DFT results

PBEsol gives Sr2MnO3 (Immm) (+0.5% uniaxial strain along [010]) a magnetic moment per atom of 0.53 Bohr magnetons per atom.